1. HCOOH* → HCO* + OH* over Ru(0001) precovered with 1,3-cyclohexadiene at 1.9 nm⁻², 1.59 nm² cell, chd: 1,3-cyclohexadiene: harmonic transition-state theory on RPBE//rev-vdW-DF2 (remark: any barrier to entering the layer is left out) log10 of the reaction probability per collision from the gas (300 °C, if the layer doesn't block it) -9.7